PBE predicts that the (11-20) surface of HgCdSTe [R3m] (8.9 Å film) has an electron affinity of 4.31 eV.

HSE06@PBE gives a (11-20)-oriented film of BiSb (thickness ~9 Å, As replacing the outermost Sb atoms) (remark: doubtful: the step to a band edge, which was taken from another method's bands, may not hold here) an electron affinity of 4.26 eV.

PW91 predicts that a (10-10) film of AlN (about 14 Å thick, with In for the outermost Al) has an electron affinity of 4.03 eV.

HSEsol predicts that a sheet of Sn3S2Se4 [Cm] (2 layers) (remark: doubtful) has an electron affinity of 5.12 eV.